Crystal  Symmetry  System  measured  Method  Remark  Result
hexagonal TlPdSr  P-62m, hexagonal  -  -  PET-OMat-S (machine-learned potential)  without LO-TO splitting  maximum zone-center phonon frequency (no LO-TO splitting) 127 cm^-1
rhombohedral Mn3TaHf2  R-3m, rhombohedral  -  -  PBEsol+DMFT  -  highest long-lived on-site d-electron moment in the paramagnetic (PM) phase 1.011 Bohr magnetons; max. d-shell μ_inst 2.292 Bohr magnetons; ratio of the quasiparticle effective mass to the band mass 2.095
rhombohedral Al4NiCaGe2  R-3m, rhombohedral  -  -  PET-OMat-S (machine-learned potential)  -  elastic stiffness coefficient c44 40.03 GPa; ν_VRH 0.267; polycrystalline longitudinal elastic wave velocity vl 5.541 km/s; transverse elastic wave velocity in the polycrystal 3.126 km/s; Debye characteristic temperature from elastic data 386.1 K
rhombohedral Al2In3N2P3  R3m, rhombohedral  -  -  r2SCAN  -  lattice parameter along the a axis 3.790 Å; unit cell dimension c 46.46 Å; density 4.476 g/cm3; average nearest-neighbor distance 2.215 Å; minimum first-shell distance around In 2.158 Å; distance from In to its farthest first-shell neighbor 2.559 Å
trigonal Sn3TiSSe7  P3m1, trigonal  under 3 GPa pressure  -  HSE06+D3(BJ)  -  atomic volume 22 Å³ per atom
Hf3Sn  Pm-3n  -  -  PBEsol  -  B0 118 GPa
TaCoIr  P63/mmc  -  -  HISS  -  density of states within about 0.2 eV of the Fermi energy 0.422 states/eV per atom
rhombohedral CuCd4O5  R3m, rhombohedral  under 8 GPa pressure  -  SOGGA  -  magnetic moment 0.1 Bohr magnetons per atom
monoclinic C6H6Se4  P2_1, monoclinic  under 1.5 GPa pressure  -  HSE06+D3  -  theoretical bandgap 1.5 eV
monoclinic Sr6AsP2At3  C2/c, monoclinic  -  -  optPBE-vdW  doubtful: it includes the strain energy of another functional's geometry  ΔE relative to the C2/m ordered structure (67% unlike pairs) 0.001 meV/atom
cubic Co2TaMg  Fm-3m, cubic  -  -  SCAN  -  magnetic moment 0.3 Bohr magnetons per atom
hexagonal Ni5Si  P-62m, hexagonal  keeping the Cu5Si lattice  -  SCAN  -  density of states within about 0.2 eV of the Fermi energy 1.455 states/eV per atom
monoclinic Na2CaI4  C2/m, monoclinic  -  -  PET-MAD-S 1.6 (machine-learned potential)  -  atomic volume 38 Å³ per atom
orthorhombic HgLi2SiS2Se2  Fmm2, orthorhombic  -  -  PET-OMat-S+D3(BJ) (machine-learned potential)  without LO-TO splitting  maximum zone-center phonon frequency (no LO-TO splitting) 492 cm^-1
cubic aluminium monoselenide  Fm-3m, cubic  keeping the InSe lattice  -  rev-vdW-DF2  -  density of states within about 0.2 eV of the Fermi energy 0.572 states/eV per atom; average vF 7.067 10⁵ m/s
tetragonal MoHf3C4  I4/mmm, tetragonal  -  -  PBEsol  -  formation energy -0.7 eV atom⁻¹
LaGaN2  P3121  -2.4% uniaxial strain along [0001]  -  r2SCAN  -  theoretical bandgap 3.1 eV
trigonal AgCu4Ir  P3m1, trigonal  ε_[11-20] = +2%, uniaxial  -  r2SCAN  -  average transverse strain -0.759 %
Sn7S5Se2  C2/m  -  -  HSE06  doubtful: it includes the strain energy of another functional's geometry  formation energy -0.4 eV atom⁻¹
Zr2CoSi3  P63/mmc  -  -  r2SCAN  -  theoretical bandgap 0.0 eV
trigonal CuNaBrI  P3m1, trigonal  -  -  HSE06  -  CBM effective mass 0.26 m_0
AgCu2PS4  I-42m  -  -  WC  -  modulus of rigidity (Hill average) 24.11 GPa; Young's modulus E in the Hill approximation 66.05 GPa; elastic stiffness coefficient c11 112.3 GPa; elastic stiffness coefficient c12 78.75 GPa; elastic stiffness coefficient c13 72.42 GPa
monoclinic ZnSi2O5  C2/c, monoclinic  -  -  GW (G₀W₀@r2SCAN)  -  theoretical bandgap 6.3 eV
B1 strontium monoxide  -  -  electron mass 0.77 m_e (polaron, Hall mobility)  r2SCAN  -  CBM effective mass 0.51 m_0